| Formula | Symmetry | System | Method | Result |
|---|---|---|---|---|
| RbCO2Cl | No. 12 | gap: G0W0 | the Bethe-Salpeter equation (on r2SCAN's bands) | binding energy of the lowest singlet exciton by the Bethe-Salpeter equation 1.934 eV; height of the first bright exciton above the lowest singlet 493 meV; separation of the lowest singlet from the first that isn't dark 346 meV; total oscillator strength of the first bright exciton 0.67 per nm³; best-polarised oscillator strength of the first bright exciton 2.0 per nm³; height of the lowest singlet exciton above the lowest triplet 1207.4 meV |
| K3RhH4F10 | No. 2 | - | the Bethe-Salpeter equation (on r2SCAN's bands) | binding energy of the lowest singlet exciton by the Bethe-Salpeter equation 4.812 eV; separation of the lowest singlet from the first that isn't dark 3992 meV; height of the lowest singlet exciton above the lowest triplet 610.0 meV |
| BrCl | No. 144 | - | the Bethe-Salpeter equation (on r2SCAN's bands) | binding energy of the lowest singlet exciton by the Bethe-Salpeter equation 1.152 eV; height of the first bright exciton above the lowest singlet 0.000 meV; total oscillator strength of the first bright exciton 0.28 per nm³; best-polarised oscillator strength of the first bright exciton 0.8 per nm³; height of the lowest singlet exciton above the lowest triplet 652.5 meV |
| CsHgCl3 | P4/mbm | gap: HSE06 | the Bethe-Salpeter equation (on r2SCAN's bands) | binding energy of the lowest singlet exciton by the Bethe-Salpeter equation 0.316 eV; height of the first bright exciton above the lowest singlet 55 meV |
| K2Sb2B2O7 | P-3m1 | gap: G0W0 | the Bethe-Salpeter equation (on r2SCAN's bands) | binding energy of the lowest singlet exciton by the Bethe-Salpeter equation 0.801 eV; height of the first bright exciton above the lowest singlet 25 meV; total oscillator strength of the first bright exciton 6.57 per nm³; best-polarised oscillator strength of the first bright exciton 9.9 per nm³; height of the lowest singlet exciton above the lowest triplet 495.3 meV |
| AlOBr | No. 59 | - | the Bethe-Salpeter equation (on r2SCAN's bands) | binding energy of the lowest singlet exciton by the Bethe-Salpeter equation 0.923 eV; height of the first bright exciton above the lowest singlet 479 meV; total oscillator strength of the first bright exciton 2.73 per nm³; height of the lowest singlet exciton above the lowest triplet 158.4 meV |
| LiBr3·2H2O | No. 1 | gap: HSE06 | the Bethe-Salpeter equation (on r2SCAN's bands) | binding energy of the lowest singlet exciton by the Bethe-Salpeter equation 2.451 eV; height of the first bright exciton above the lowest singlet 1571 meV; height of the lowest singlet exciton above the lowest triplet 651.9 meV |
| BaS2 | No. 15 | - | the Bethe-Salpeter equation (on r2SCAN's bands) | binding energy of the lowest singlet exciton by the Bethe-Salpeter equation 0.500 eV; height of the first bright exciton above the lowest singlet 0.000 meV; separation of the lowest singlet from the first that isn't dark 0.000 meV; total oscillator strength of the first bright exciton 0.16 per nm³; best-polarised oscillator strength of the first bright exciton 0.5 per nm³; height of the lowest singlet exciton above the lowest triplet 479.5 meV |
| ZrGe2TeF6 | No. 38 | - | the Bethe-Salpeter equation (on r2SCAN's bands) | binding energy of the lowest singlet exciton by the Bethe-Salpeter equation 0.496 eV; height of the lowest singlet exciton above the lowest triplet 174.1 meV |
| Cs4RbAu2Cl3 | No. 10 | - | the Bethe-Salpeter equation (on r2SCAN's bands) | binding energy of the lowest singlet exciton by the Bethe-Salpeter equation 0.700 eV; height of the first bright exciton above the lowest singlet 51 meV; separation of the lowest singlet from the first that isn't dark 51 meV; total oscillator strength of the first bright exciton 1.79 per nm³; best-polarised oscillator strength of the first bright exciton 5.4 per nm³; height of the lowest singlet exciton above the lowest triplet 525.9 meV |
| Hg3HfCl6 | No. 12 | - | the Bethe-Salpeter equation (on r2SCAN's bands) | binding energy of the lowest singlet exciton by the Bethe-Salpeter equation 0.490 eV; height of the first bright exciton above the lowest singlet 0.000 meV; total oscillator strength of the first bright exciton 5.17 per nm³; best-polarised oscillator strength of the first bright exciton 15.5 per nm³; height of the lowest singlet exciton above the lowest triplet 617.5 meV |
| KNaLi2(CO3)2 | No. 147 | - | the Bethe-Salpeter equation (on r2SCAN's bands) | binding energy of the lowest singlet exciton by the Bethe-Salpeter equation 3.121 eV; height of the first bright exciton above the lowest singlet 2199 meV; height of the lowest singlet exciton above the lowest triplet 307.9 meV |
| Mg2OsH6 | No. 225 | - | the Bethe-Salpeter equation (on r2SCAN's bands) | binding energy of the lowest singlet exciton by the Bethe-Salpeter equation 0.623 eV |
| K8(BO3)2(O2) | No. 12 | - | the Bethe-Salpeter equation (on r2SCAN's bands) | binding energy of the lowest singlet exciton by the Bethe-Salpeter equation 2.214 eV; separation of the lowest singlet from the first that isn't dark 0.000 meV; height of the lowest singlet exciton above the lowest triplet 846.4 meV |
| MoSBr | No. 216 | gap: HSE06 | the Bethe-Salpeter equation (on r2SCAN's bands) | binding energy of the lowest singlet exciton by the Bethe-Salpeter equation 0.316 eV; height of the lowest singlet exciton above the lowest triplet 87.3 meV |
| NaHg2AlBr6 | No. 1 | gap: HSE06 | the Bethe-Salpeter equation (on r2SCAN's bands) | binding energy of the lowest singlet exciton by the Bethe-Salpeter equation 1.095 eV; height of the first bright exciton above the lowest singlet 0.000 meV; separation of the lowest singlet from the first that isn't dark 0.000 meV; total oscillator strength of the first bright exciton 0.17 per nm³; best-polarised oscillator strength of the first bright exciton 0.5 per nm³; height of the lowest singlet exciton above the lowest triplet 572.6 meV |
| TiGe2SiO8 | No. 5 | gap: G0W0 | the Bethe-Salpeter equation (on r2SCAN's bands) | binding energy of the lowest singlet exciton by the Bethe-Salpeter equation 2.352 eV; height of the first bright exciton above the lowest singlet 469 meV; separation of the lowest singlet from the first that isn't dark 214 meV; total oscillator strength of the first bright exciton 0.18 per nm³; best-polarised oscillator strength of the first bright exciton 0.6 per nm³; height of the lowest singlet exciton above the lowest triplet 97.7 meV |
| KLuS2 | R-3m | - | the Bethe-Salpeter equation (on r2SCAN's bands) | binding energy of the lowest singlet exciton by the Bethe-Salpeter equation 0.437 eV; height of the first bright exciton above the lowest singlet 44 meV; separation of the lowest singlet from the first that isn't dark 8 meV; height of the lowest singlet exciton above the lowest triplet 116.7 meV |
| NbAs7O13 | No. 160 | gap: G0W0 | the Bethe-Salpeter equation (on r2SCAN's bands) | binding energy of the lowest singlet exciton by the Bethe-Salpeter equation 1.828 eV; height of the first bright exciton above the lowest singlet 604 meV; separation of the lowest singlet from the first that isn't dark 181 meV; total oscillator strength of the first bright exciton 0.46 per nm³; best-polarised oscillator strength of the first bright exciton 0.7 per nm³; height of the lowest singlet exciton above the lowest triplet 351.0 meV |
| layered α-LiAlO2 | - | gap: G0W0 | the Bethe-Salpeter equation (on r2SCAN's bands) | binding energy of the lowest singlet exciton by the Bethe-Salpeter equation 0.786 eV; height of the first bright exciton above the lowest singlet 0.000 meV; separation of the lowest singlet from the first that isn't dark 0.000 meV; height of the lowest singlet exciton above the lowest triplet 271.7 meV |
| Rb2SBr6 | Fm-3m | gap: G0W0 | the Bethe-Salpeter equation (on r2SCAN's bands) | binding energy of the lowest singlet exciton by the Bethe-Salpeter equation 0.612 eV; separation of the first bright exciton from the lowest singlet 39 meV; total oscillator strength of the first bright exciton 1.08 per nm³; best-polarised oscillator strength of the first bright exciton 1.1 per nm³; height of the lowest singlet exciton above the lowest triplet 459.3 meV |
| Rb2HfS3 | No. 63 | gap: G0W0 | the Bethe-Salpeter equation (on r2SCAN's bands) | binding energy of the lowest singlet exciton by the Bethe-Salpeter equation 0.681 eV; separation of the first bright exciton from the lowest singlet 0.000 meV; separation of the lowest singlet from the first that isn't dark 0.000 meV; total oscillator strength of the first bright exciton 0.77 per nm³; best-polarised oscillator strength of the first bright exciton 2.3 per nm³; height of the lowest singlet exciton above the lowest triplet 83.0 meV |
| Hg3AlOF7 | P3m1 | - | the Bethe-Salpeter equation (on r2SCAN's bands) | binding energy of the lowest singlet exciton by the Bethe-Salpeter equation 1.092 eV; height of the first bright exciton above the lowest singlet 0.000 meV; total oscillator strength of the first bright exciton 0.48 per nm³; best-polarised oscillator strength of the first bright exciton 0.7 per nm³; height of the lowest singlet exciton above the lowest triplet 402.2 meV |
| β-LiAlH4 | - | gap: HSE06 | the Bethe-Salpeter equation (on r2SCAN's bands) | binding energy of the lowest singlet exciton by the Bethe-Salpeter equation 0.567 eV; height of the first bright exciton above the lowest singlet 293 meV; total oscillator strength of the first bright exciton 0.66 per nm³; best-polarised oscillator strength of the first bright exciton 2.0 per nm³; height of the lowest singlet exciton above the lowest triplet 173.2 meV |